Simulation summary

crystal & space group & case & method & result \\
\hline
hexagonal GST-147 & P$\bar{3}$m1 & -0.5% uniaxial strain along [0001] & LDA & energy relative to the unstrained cell 0.104 meV/atom; uniaxial stress, positive in tension -0.217 GPa \\
Zn$_{3}$S$_{2}$Se & Cm & -1.6% uniaxial strain along [100] & PET-MAD-S 1.6 (machine-learned potential) & energy relative to the unstrained cell 1.477 meV/atom; uniaxial stress, positive in tension -1.401 GPa \\
Ga3As2Sb & P3m1 & -1% biaxial strain in the (0001) plane & PBE & energy relative to the unstrained cell 2.210 meV/atom; mean in-plane stress, positive in tension -1.291 GPa \\
TiGeO$_{4}$ & P$\bar{4}$2$_{1}$m & -2.25% biaxial strain in the (001) plane & r2SCAN & strain normal to the (001) plane 1.684 % \\
Sr$_{2}$CaO$_{3}$ & P$\bar{3}$m1 & - & WC+SOC & electron effective mass 0.53 electron masses \\
PdBrI & R3m & - & rev-vdW-DF2 & theoretical band gap 0.00 eV \\
Al$_{5}$P$_{4}$As & R3m & - & PBE & density 2.593 g/cm³; mean distance to the nearest neighbour 2.391 Å; lattice constant a 3.924 Å; lattice constant c 48.07 Å; mean distance from the Al site to its 4 nearest neighbours 2.404 Å \\
Mg$_{3}$CdO$_{4}$ & Pm$\bar{3}$m & +2% biaxial strain in the (001) plane, other dimensions held & PBEsol & static dielectric constant 24.7 \\
Li$_{2}$Fe$_{2}$PAs & P4mm & - & MACE-MPA-0 (machine-learned potential) & bulk modulus 70 GPa \\
MnCo$_{2}$Pd & P4mm & - & LDA & density of states within about 0.2 eV of the Fermi level 0.821 states/eV per atom; mean Fermi velocity 2.828 10⁵ m/s; spin polarisation near the Fermi level -43.31 %; largest spin moment on one atom 3.535 μB \\
Zn5S3Se2 & Cm & +2% uniaxial strain along [001] & PBE & hole mass (harmonic mean over directions) 0.308 m_e; energy relative to the unstrained cell 2.632 meV/atom; uniaxial stress, positive in tension 2.050 GPa \\
CaWO3 & Pm-3m & - & r2SCAN & density of states within about 0.2 eV of the Fermi level 0.321 states/eV per atom; shear modulus (Hill average) 56.05 GPa; Young's modulus (Hill average) 154.8 GPa; elastic constant C11 427.4 GPa; elastic constant C12 110.5 GPa; elastic constant C44 22.98 GPa \\